Computed values

crystal & case & functional & remark & quadrupolar coupling C_Q(²H) [MHz] & quadrupolar asymmetry \\
\hline
amorphous InGaZnO4 of low density (4.75 g/cm³) & H atom (neighbours Ga at 1.59 Å (which has 3 O), Ga at 2.18 Å (4 O), In at 2.37 Å (5 O); nearest O at 2.50 and 2.73 Å) at an O vacancy holding one H (charge -1; as H on metal; the missing O was bonded to 1 In, 2 Ga and 1 Zn; nearest metals Ga at 1.9 Å, Ga at 2.2 Å, In at 2.3 Å, Ga at 2.9 Å and Zn at 3.0 Å) & HSE06 on r²SCAN geometries & such values missed their lab check, which had only other elements; a learned potential made the glass; metals trap two of the electrons, and in HSE06 such forms are almost never as stable as charge +1 & 0.076 & 0.23 \\
In-Ga-Zn oxide (amorphous, 5:1:3 metal atomic ratio) & H atom (neighbours In at 1.85 Å (which has 4 O), In at 2.17 Å (5 O); nearest O at 2.79 and 2.86 Å) at an O vacancy holding one H (charge +1; as H on metal; the missing O was bonded to 3 In and 1 Zn; nearest metals In at 1.9 Å, In at 2.5 Å, In at 2.5 Å, Zn at 2.6 Å and In at 3.3 Å) & HSE06 on r²SCAN geometries & such values missed their lab check, which had only other elements; a learned potential made the glass; includes a lasting rearrangement of the glass & 0.056 & 0.02 \\
amorphous gallium zinc oxide with an atomic Ga:Zn ratio of 1:1 & H atom (of a hydroxyl; nearest O at 0.974 and 1.91 Å; its O has Ga at 1.97 Å (which has 5 O), Zn at 2.04 Å (5 O)) at interstitial H (charge -1; as a hydroxyl; nearest metals Ga at 2.4 Å, Zn at 2.4 Å, Ga at 2.7 Å, Ga at 2.8 Å and Ga at 2.8 Å) & HSE06 on r²SCAN geometries & such values missed their lab check, which had only other elements; a learned potential made the glass; metals trap two of the electrons, and in HSE06 such forms are almost never as stable as charge +1; includes a lasting rearrangement of the glass & 0.261 & 0.10 \\
amorphous indium gallium oxide with an atomic In:Ga ratio of 1:1 & H atom (neighbours Ga at 1.62 Å (which has 3 O), Ga at 1.89 Å (4 O); nearest O at 2.50 and 2.69 Å) at an O vacancy holding one H (charge -1; as H on metal; the missing O was bonded to 1 In and 2 Ga; nearest metals Ga at 1.9 Å, Ga at 2.0 Å, In at 2.2 Å, In at 3.1 Å and Ga at 3.2 Å) & r²SCAN & such values missed their lab check, which had only other elements; a learned potential made the glass; it may ionize in a larger cell; metals trap two of the electrons, and in HSE06 such forms are almost never as stable as charge +1 & 0.082 & 0.11 \\
In-Ga-Zn oxide (amorphous, 3:1:2 metal atomic ratio) & H atom (neighbours Zn at 1.91 Å (which has 3 O), In at 1.94 Å (5 O); nearest O at 2.63 and 2.66 Å) at an O vacancy holding one H (charge +1; as H on metal; the missing O was bonded to 3 In and 1 Zn; nearest metals Zn at 2.0 Å, In at 2.2 Å, In at 2.5 Å, In at 2.5 Å and In at 3.6 Å) & r²SCAN & such values missed their lab check, which had only other elements; a learned potential made the glass & 0.040 & 0.12 \\
In-Ga-Zn oxide (amorphous, 5:1:6 metal atomic ratio) & H atom (of a hydroxyl; nearest O at 0.971 and 2.41 Å; its O has Zn at 2.03 Å (which has 4 O), In at 2.25 Å (6 O), In at 2.33 Å (6 O)) at interstitial H (charge +1; as a hydroxyl; nearest metals Zn at 2.4 Å, Zn at 2.6 Å, In at 2.7 Å, In at 2.9 Å and Zn at 3.0 Å) & LAK on r²SCAN geometries & such values missed their lab check, which had only other elements; a learned potential made the glass & 0.288 & 0.03 \\
amorphous In-Ga-Zn oxide (In:Ga:Zn = 2:2:1) & H atom (of a hydroxyl; nearest O at 1.034 and 1.44 Å; its O has Ga at 1.86 Å (which has 4 O), In at 2.09 Å (6 O)) at interstitial H (charge +1; as a hydroxyl; nearest metals Ga at 2.5 Å, Ga at 2.5 Å, In at 2.6 Å, Ga at 2.7 Å and In at 3.1 Å) & r²SCAN & such values missed their lab check, which had only other elements; a learned potential made the glass & 0.125 & 0.13 \\
amorphous In-Ga-Zn oxide (In:Ga:Zn = 1:4:1) & H atom (neighbours Ga at 1.56 Å (which has 4 O); nearest O at 2.51 and 2.62 Å) at interstitial H (charge -1; as H on metal; nearest metals Ga at 1.6 Å, Zn at 2.5 Å, Ga at 2.7 Å, In at 2.9 Å and In at 3.3 Å) & LAK on r²SCAN geometries & such values missed their lab check, which had only other elements; a learned potential made the glass; usually not the lowest form at this charge & 0.077 & 0.08 \\
In-Ga-Zn oxide (amorphous, 1:3:6 metal atomic ratio) & H atom (of a hydroxyl; nearest O at 0.975 and 2.09 Å; its O has Ga at 1.98 Å (which has 4 O), Zn at 2.07 Å (5 O), Zn at 2.10 Å (4 O)) at interstitial H (charge -1; as a hydroxyl; nearest metals Ga at 2.4 Å, Zn at 2.5 Å, Zn at 2.6 Å, Zn at 2.7 Å and Ga at 2.9 Å) & LAK on r²SCAN geometries & such values missed their lab check, which had only other elements; a learned potential made the glass; metals trap two of the electrons, and in HSE06 such forms are almost never as stable as charge +1; includes a lasting rearrangement of the glass & 0.270 & 0.05 \\
amorphous gallium zinc oxide with an atomic Ga:Zn ratio of 1:2 & H atom (neighbours Zn at 1.83 Å (which has 3 O), Ga at 1.85 Å (4 O), Zn at 1.87 Å (3 O); nearest O at 2.40 and 2.70 Å) at an O vacancy holding two H (charge +2; as one H on metal and a hydroxyl; the missing O was bonded to 1 Ga and 3 Zn; nearest metals Ga at 1.9 Å, Zn at 1.9 Å, Zn at 2.1 Å, Zn at 2.8 Å and Zn at 3.3 Å) & HSE06 on r²SCAN geometries & such values missed their lab check, which had only other elements; a learned potential made the glass & 0.032 & 0.79 \\
amorphous In-Zn oxide (In:Zn = 1:1) & H atom (neighbours In at 1.79 Å (which has 4 O), In at 2.29 Å (5 O); nearest O at 2.93 and 2.99 Å) at an O vacancy holding one H (charge +1; as H on metal; the missing O was bonded to 2 In and 1 Zn; nearest metals In at 2.0 Å, Zn at 2.1 Å, In at 2.2 Å, In at 3.1 Å and Zn at 3.7 Å) & HSE06 on r²SCAN geometries & such values missed their lab check, which had only other elements; a learned potential made the glass & 0.059 & 0.14 \\
amorphous In-Zn oxide (In:Zn = 1:2) & H atom (of a hydroxyl; nearest O at 0.976 and 1.74 Å; its O has Zn at 1.94 Å (which has 4 O), In at 2.33 Å (4 O), In at 2.47 Å (7 O)) at interstitial H (charge -1; as a hydroxyl; nearest metals Zn at 2.4 Å, Zn at 2.5 Å, In at 2.6 Å, In at 2.6 Å and In at 2.8 Å) & HSE06 on r²SCAN geometries & such values missed their lab check, which had only other elements; a learned potential made the glass; it may ionize in a larger cell; metals trap two of the electrons, and in HSE06 such forms are almost never as stable as charge +1; includes a lasting rearrangement of the glass & 0.248 & 0.06 \\
amorphous gallium zinc oxide with an atomic Ga:Zn ratio of 5:1 & H atom (neighbours Ga at 1.63 Å (which has 2 O), Ga at 1.70 Å (5 O); nearest O at 2.37 and 2.51 Å) at an O vacancy holding one H (charge -1; as H on metal; the missing O was bonded to 3 Ga; nearest metals Ga at 1.3 Å, Ga at 2.0 Å, Ga at 2.4 Å, Ga at 3.0 Å and Ga at 3.5 Å) & HSE06 on r²SCAN geometries & such values missed their lab check, which had only other elements; a learned potential made the glass; metals trap two of the electrons, and in HSE06 such forms are almost never as stable as charge +1 & 0.110 & 0.09 \\
In-Ga-Zn oxide (amorphous, 3:1:1 metal atomic ratio) & H atom (neighbours Zn at 1.68 Å (which has 3 O), In at 1.84 Å (5 O); nearest O at 2.73 and 2.78 Å) at an O vacancy holding two H (charge 0; as two H on metals; the missing O was bonded to 3 In; nearest metals In at 2.0 Å, In at 2.2 Å, In at 2.5 Å, Zn at 2.6 Å and In at 3.6 Å) & r²SCAN & such values missed their lab check, which had only other elements; a learned potential made the glass & 0.072 & 0.18 \\
amorphous indium gallium oxide with an atomic In:Ga ratio of 1:5 & H atom (of a hydroxyl; nearest O at 0.973 and 2.01 Å; its O has Ga at 1.98 Å (which has 5 O), Ga at 2.24 Å (5 O), In at 2.27 Å (6 O)) at interstitial H (charge -1; as a hydroxyl; nearest metals Ga at 2.5 Å, In at 2.5 Å, Ga at 2.5 Å, Ga at 2.8 Å and In at 2.9 Å) & LAK on r²SCAN geometries & such values missed their lab check, which had only other elements; a learned potential made the glass; metals trap two of the electrons, and in HSE06 such forms are almost never as stable as charge +1 & 0.267 & 0.04 \\
In-Ga-Zn oxide (amorphous, 2:1:2 metal atomic ratio) & H atom (neighbours Ga at 1.54 Å (which has 3 O); nearest O at 2.49 and 2.53 Å) at an O vacancy holding one H (charge +1; as H on metal; the missing O was bonded to 1 In and 2 Ga; nearest metals Ga at 2.1 Å, Ga at 2.4 Å, In at 2.7 Å, Zn at 3.2 Å and Zn at 3.2 Å) & r²SCAN & such values missed their lab check, which had only other elements; a learned potential made the glass & 0.088 & 0.08 \\
amorphous gallium zinc oxide with an atomic Ga:Zn ratio of 1:5 & H atom (neighbours Ga at 1.66 Å (which has 3 O), Zn at 1.71 Å (3 O); nearest O at 2.68 and 2.71 Å) at an O vacancy holding two H (charge 0; as two H on metals; the missing O was bonded to 2 Ga and 1 Zn; nearest metals Ga at 1.7 Å, Zn at 1.9 Å, Ga at 2.9 Å, Zn at 3.4 Å and Zn at 3.6 Å) & HSE06 on r²SCAN geometries & such values missed their lab check, which had only other elements; a learned potential made the glass; includes a lasting rearrangement of the glass & 0.060 & 0.63 \\
In-Ga-Zn oxide (amorphous, 4:2:3 metal atomic ratio) & H atom (of a hydroxyl; nearest O at 0.973 and 2.06 Å; its O has Zn at 2.02 Å (which has 5 O), Zn at 2.03 Å (4 O), In at 2.45 Å (6 O)) at interstitial H (charge +1; as a hydroxyl; nearest metals Zn at 2.4 Å, In at 2.5 Å, Zn at 2.5 Å, In at 2.6 Å and In at 2.6 Å) & LAK on r²SCAN geometries & such values missed their lab check, which had only other elements; a learned potential made the glass & 0.273 & 0.04 \\
amorphous indium zinc oxide with an atomic In:Zn ratio of 1:5 & H atom (of a hydroxyl; nearest O at 0.976 and 1.83 Å; its O has Zn at 1.96 Å (which has 4 O), Zn at 2.03 Å (4 O), In at 2.46 Å (4 O)) at interstitial H (charge -1; as a hydroxyl; nearest metals Zn at 2.3 Å, Zn at 2.4 Å, Zn at 2.4 Å, Zn at 2.5 Å and In at 2.8 Å) & r²SCAN & such values missed their lab check, which had only other elements; a learned potential made the glass; it may ionize in a larger cell; metals trap two of the electrons, and in HSE06 such forms are almost never as stable as charge +1 & 0.256 & 0.07 \\
amorphous In-Ga-Zn oxide (In:Ga:Zn = 10:1:1) & H atom (neighbours Ga at 1.63 Å (which has 3 O), In at 2.39 Å (5 O); nearest O at 2.76 and 2.83 Å) at an O vacancy holding one H (charge +1; as H on metal; the missing O was bonded to 2 In and 1 Ga; nearest metals Ga at 2.0 Å, In at 2.4 Å, In at 2.7 Å, In at 3.1 Å and In at 3.3 Å) & LAK on r²SCAN geometries & such values missed their lab check, which had only other elements; a learned potential made the glass & 0.066 & 0.12 \\
In-Ga-Zn oxide (amorphous, 2:3:1 metal atomic ratio) & H atom (of a hydroxyl; nearest O at 1.000 and 1.75 Å; its O has Ga at 2.01 Å (which has 5 O), Zn at 2.05 Å (5 O), Ga at 2.14 Å (5 O)) at interstitial H (charge -1; as a hydroxyl; nearest metals Zn at 2.5 Å, Ga at 2.5 Å, Ga at 2.6 Å, Ga at 2.8 Å and Ga at 3.2 Å) & LAK on r²SCAN geometries & such values missed their lab check, which had only other elements; a learned potential made the glass; metals trap two of the electrons, and in HSE06 such forms are almost never as stable as charge +1 & 0.192 & 0.02 \\
amorphous Ga2O3 & H atom (neighbours Ga at 1.54 Å (which has 3 O); nearest O at 2.81 and 2.85 Å) at an O vacancy holding one H (charge +1; as H on metal; the missing O was bonded to 3 Ga; nearest metals Ga at 1.7 Å, Ga at 2.5 Å, Ga at 2.6 Å, Ga at 3.6 Å and Ga at 3.6 Å) & r²SCAN & such values missed their lab check, which had only other elements; a learned potential made the glass; includes a lasting rearrangement of the glass & 0.079 & 0.03 \\
In-Ga-Zn oxide (amorphous, 2:1:1 metal atomic ratio) & H atom (neighbours Ga at 1.76 Å (which has 4 O), In at 2.08 Å (5 O); nearest O at 2.53 and 2.58 Å) at interstitial H (charge -1; as H on metal; nearest metals Ga at 1.8 Å, In at 2.1 Å, Zn at 2.6 Å, Zn at 2.7 Å and In at 3.0 Å) & HSE06 on r²SCAN geometries & such values missed their lab check, which had only other elements; a learned potential made the glass; usually not the lowest form at this charge & 0.052 & 0.18 \\
amorphous indium zinc oxide with an atomic In:Zn ratio of 1:3 & H atom (of a hydroxyl; nearest O at 0.995 and 1.72 Å; its O has Zn at 1.99 Å (which has 4 O), Zn at 2.01 Å (4 O), Zn at 2.02 Å (4 O)) at interstitial H (charge +1; as a hydroxyl; nearest metals Zn at 2.5 Å, Zn at 2.5 Å, Zn at 2.5 Å, Zn at 2.6 Å and Zn at 2.7 Å) & HSE06 on r²SCAN geometries & such values missed their lab check, which had only other elements; a learned potential made the glass & 0.208 & 0.02 \\
In-Ga-Zn oxide (amorphous, 3:2:1 metal atomic ratio) & H atom (of a hydroxyl; nearest O at 0.972 and 2.40 Å; its O has Ga at 1.85 Å (which has 4 O), Zn at 2.18 Å (5 O)) at interstitial H (charge +1; as a hydroxyl; nearest metals Ga at 2.4 Å, Zn at 2.5 Å, Ga at 3.1 Å, In at 3.2 Å and Zn at 3.7 Å) & LAK on r²SCAN geometries & such values missed their lab check, which had only other elements; a learned potential made the glass & 0.284 & 0.06 \\
amorphous indium gallium oxide with an atomic In:Ga ratio of 3:1 & H atom (of a hydroxyl; nearest O at 0.968 and 2.55 Å; its O has In at 2.14 Å (which has 6 O), In at 2.31 Å (6 O)) at interstitial H (charge -1; as a hydroxyl; nearest metals In at 2.6 Å, Ga at 2.8 Å, Ga at 2.8 Å, In at 2.9 Å and Ga at 3.0 Å) & HSE06 on r²SCAN geometries & such values missed their lab check, which had only other elements; a learned potential made the glass; it may ionize in a larger cell; metals trap two of the electrons, and in HSE06 such forms are almost never as stable as charge +1 & 0.300 & 0.02 \\
amorphous indium zinc oxide with an atomic In:Zn ratio of 2:1 & H atom (of a hydroxyl; nearest O at 1.011 and 1.54 Å; its O has Zn at 2.00 Å (which has 4 O), In at 2.18 Å (6 O), In at 2.26 Å (6 O)) at interstitial H (charge +1; as a hydroxyl; nearest metals Zn at 2.3 Å, In at 2.6 Å, In at 2.7 Å, In at 2.8 Å and In at 2.8 Å) & r²SCAN & such values missed their lab check, which had only other elements; a learned potential made the glass & 0.166 & 0.09 \\
amorphous In-Ga-Zn oxide (In:Ga:Zn = 1:1:2) & H atom (of a hydroxyl; nearest O at 0.988 and 1.74 Å; its O has Zn at 1.92 Å (which has 4 O), Zn at 2.01 Å (4 O), In at 2.45 Å (6 O)) at interstitial H (charge +1; as a hydroxyl; nearest metals Zn at 2.3 Å, Zn at 2.5 Å, Ga at 2.5 Å, In at 2.9 Å and Ga at 3.0 Å) & HSE06 on r²SCAN geometries & such values missed their lab check, which had only other elements; a learned potential made the glass & 0.225 & 0.03 \\